First-principles data

Experiment gives Mg3N2 (Ia-3) a = 9.95 Å (cubic).
Task: estimate the r2SCAN meta-GGA result for α-magnesium nitride.
Answer: a 9.917 Å